1. ReNbS2Se2 [P3m1]: rev-vdW-DF2 DOS near E_F (about ±0.2 eV) 0.783 states/eV per atom
2. NbTi4N5 [I4/m]: r²SCAN DOS near E_F (about ±0.2 eV) 0.363 states/eV per atom